Simulation summary

monoclinic NiFeY6 (P2_1/m) was studied in r²SCAN, where its total magnetic moment per atom equals 0.0 μ_B/atom.

4H-silicon carbide was studied in HSE06, where its calculated bandgap energy equals 3.1 eV. As measured, SiC (P63mc) has a band gap of 3.25 eV (4H, indirect).

cubic Si4CF12 (I23) was studied in rev-vdW-DF2, where its total magnetic moment per atom equals 0.0 μ_B/atom.

Within r²SCAN, IrV2O6 (C2/m) is found to have a largest local moment of 0.76 Bohr magnetons, a saturation magnetic polarisation Js of 0.20 T, an absolute spin polarisation at the Fermi level of 41 % and a ferromagnetic stabilization energy relative to the lowest competing magnetic order of 7 meV per magnetic atom.

orthorhombic lanthanum cuprate was studied in r2SCAN+U, where its density ρ equals 7.03 g/cc and its energy above the convex hull of competing phases equals 22 meV atom⁻¹. Experiment gives it a density of 7.03 g/cm³ (single crystal, annealed in N2).

Within r2SCAN+rVV10, trigonal In13P11S3 (P3) is found to have an E_form of -0.4 eV atom⁻¹.

tetragonal Cu2KAs (I4_1/amd) was studied in r2SCAN+rVV10, where its E_form equals -0.1 eV atom⁻¹.

A (0 1 0)-oriented surface of orthorhombic Mn3B2 (Cmmm) was studied in r²SCAN, where its surface energy equals 1.8 J m-2.